Simulation summary

According to DFT-r2SCAN, SnPbGe2Si8 [P1, triclinic] (-1.2% (010) biaxial strain) has an energy difference ΔE with respect to the unstrained lattice of 3.530 meV per atom and an average in-plane stress (tensile positive) of -2.084 GPa.

At the Tersoff (force field) level, GaAs (gallium arsenide) (+3.6% strain applied along the [111] axis) shows an energy difference ΔE with respect to the unstrained lattice of 8.969 meV per atom and a uniaxial stress (tension positive) of 3.567 GPa.

At the rev-vdW-DF2 level, tungstenite (tungsten disulfide) [P63/mmc, hexagonal] (strained +3.38% in shear between [11-20] and [0001]) shows an energy difference ΔE with respect to the unstrained lattice of 1.013 meV per atom and a shear component of the stress tensor of 0.508 GPa.

At the GFN1-xTB (tight binding) level, GeSi3 [R3m] (+1.6% biaxial strain in the (0001) plane, other dimensions held) shows an energy difference ΔE with respect to the unstrained lattice of 6.675 meV per atom and an average in-plane stress (tensile positive) of 2.822 GPa.

According to optB88-vdW, In2Ga3P2As3 [Imm2] (+1% biaxial strain in the (001) plane) has an energy difference ΔE with respect to the unstrained lattice of 1.411 meV per atom and an average in-plane stress (tensile positive) of 0.869 GPa.

At the DFT-r2SCAN level, CaMg5Se6 [C2/m] (-0.5% biaxial strain in the (100) plane) shows an energy difference ΔE with respect to the unstrained lattice of 0.453 meV per atom and an average in-plane stress (tensile positive) of -0.685 GPa.

According to DFT-PBEsol, ordered Ge0.625Si0.375 [Pm, monoclinic] (+2.4% (001) biaxial strain) has an energy difference ΔE with respect to the unstrained lattice of 13.56 meV per atom and an average in-plane stress (tensile positive) of 3.987 GPa.

According to DFT-r2SCAN, CsRb2KS2 [P-4m2, tetragonal] (+1.2% strain applied along the [100] axis) has an energy difference ΔE with respect to the unstrained lattice of 0.296 meV per atom and a uniaxial stress (tension positive) of 0.201 GPa.

According to DFT-PBEsol, AlSb (aluminum antimonide) (+0.75% (110) biaxial strain) has an energy difference ΔE with respect to the unstrained lattice of 1.070 meV per atom and an average in-plane stress (tensile positive) of 0.803 GPa.

According to DFT-PBEsol, ordered AlAs0.4Sb0.6 [I-4m2, tetragonal] ((001) biaxial strain, ε∥ = +2%, ε⊥ = 0) has an energy difference ΔE with respect to the unstrained lattice of 8.430 meV per atom and an average in-plane stress (tensile positive) of 2.474 GPa.

According to DFT-r2SCAN, MgBi2O6 [P42/mnm] (+1% uniaxial strain along [001]) has an energy difference ΔE with respect to the unstrained lattice of 0.878 meV per atom and a uniaxial stress (tension positive) of 2.179 GPa.

At the DFT-r2SCAN level, ordered Mg0.5Cd0.5Te [P-4m2, tetragonal] ((001) biaxial strain, ε∥ = +3%, ε⊥ = 0) shows an energy difference ΔE with respect to the unstrained lattice of 14.76 meV per atom and an average in-plane stress (tensile positive) of 2.244 GPa.